Simulation summary

Formula & Space group & Theory & Remark & Highest optical phonon frequency at Γ [cm-1] \\
\hline
BaLa2Ru & R3m & HSE06 & without LO-TO splitting & 136 \\
AlBr2 & C2/m & LDA & doubtful: it relaxed to a cell whose proportions differ from the given one's by over 8%; without LO-TO splitting & 465 \\